DFT results

When UO3 (orthorhombic) is measured, the density is 7.29 g/cm³. Calculations on uranyl oxide (UO3) [P-1] with r2SCAN+D4 yield a D_calc of 8.99 g/cm3 and a decomposition energy (negative if stable) of 13 meV per atom.
Calculations on Li3ClF2 [I4/mmm] with r²SCAN yield a computed smallest direct gap of 7.63 eV.
Calculations on Ag2Bi2SeS3 [Imm2] with HSE yield a computed smallest direct gap of 0.90 eV, a D_calc of 7.04 g/cm3 and a decomposition energy (negative if stable) of 44 meV per atom.
Calculations on dipotassium pentaselenide (K2Se5) [Cmcm] with r2SCAN+rVV10 yield a mean atomic volume of 28.0 A^3/atom.
Calculations on Na2(BF4)(BH4) [P1] (gap: G0W0, wavelength: 157, thickness: 500) with an independent-particle absorption spectrum (r2SCAN, shifted to G0W0's gap) yield a computed energy of the absorption threshold above the fundamental gap of 0.04 eV, a n at 157 nm of 1.47 and a 157 nm birefringence of 0.028.
Calculations on TiSb2O5 [Pbcn] with HSE yield a computed band gap of 1.95 eV.
With r2SCAN+rVV10, we obtain for beta-trilithium tantalate [C2/c] a computed Kane energy parameter of the lowest vertical band-to-band transition of 0.01 eV.
As measured, InI (Cmcm) has a cohesive energy of 2.35 eV per atom. As measured, InI (phase not stated) has a density of 5.32 g/cm³ (orthorhombic). Calculations on InI [Fm-3m] with r2SCAN+rVV10 yield a D_calc of 4.93 g/cm3, a decomposition energy (negative if stable) of 62 meV per atom and an atomization energy per atom of 2.51 eV/atom.
Calculations on Nb3SiB5 [P-62m] with r²SCAN yield a mean atomic volume of 10.2 A^3/atom.
Calculations on CsNi2Se3 [R-3m] with HSE yield a computed band gap of 1.01 eV.
Calculations on GeMoAsTe2 [P-3m1] with rev-vdW-DF2 yield a mean atomic volume of 25.0 A^3/atom.
Calculations on Ba4P2O [I4mm] with r2SCAN+rVV10 yield a mean atomic volume of 31.3 A^3/atom.